r²SCAN, for the best-conducting or the mean polarisation gives Heusler YAu2In [Fm-3m] a lowest plasmon energy for the most conductive or the average polarisation of 12.13 eV. r²SCAN+rVV10, for the best-conducting or the mean polarisation predicts that AgSb5Te4 [R-3m] (remark: above a zero of ε1 at 0.71 eV that is too damped to count) has a lowest plasmon energy for the most conductive or the average polarisation of 17.53 eV. r²SCAN, for the best-conducting or the mean polarisation predicts that Au2Ga2Sn [I4/mmm] has a lowest plasmon energy for the most conductive or the average polarisation of 12.28 eV. r²SCAN+D4, for the best-conducting or the mean polarisation gives zirconium tritelluride (ZrTe3) [P21/m] a lowest plasmon energy for the most conductive or the average polarisation of 17.23 eV. r²SCAN+D4, for the best-conducting or the mean polarisation predicts that HfAsTe [Immm] (wavelength: 633, thickness: 10) has a lowest plasmon energy for the most conductive or the average polarisation of 19.22 eV. r²SCAN, for the best-conducting or the mean polarisation predicts that SrIn3 [Pm-3m] has a lowest plasmon energy for the most conductive or the average polarisation of 11.41 eV. r²SCAN, for the best-conducting or the mean polarisation gives HgMo6S8 Chevrel phase (remark: above a zero of ε1 at 0.70 eV that is too damped to count) a lowest plasmon energy for the most conductive or the average polarisation of 22.08 eV. r²SCAN, for the best-conducting or the mean polarisation gives Hf2ZrN [Cmmm] a lowest plasmon energy for the most conductive or the average polarisation of 17.82 eV.